Calculated properties

At the r²SCAN level, the Cl impurity in the Σ = 7 (0001) twist grain boundary of hcp ruthenium (with 0.75 solute atoms per square nanometre) (remark: this method missed its lab check) shows a segregation energy at the most stable site, relative to the most stable site in bulk Ru (negative = bound) of -1.30 eV.